DFT results

crystal & space group & theory & average distance from As to its 3 nearest neighbors [Å] & average distance from Sb to its 3 nearest neighbors [Å] \\
\hline
monoclinic Ga2B2N2SbAs & Pm & r2SCAN & 2.113 & 2.228 \\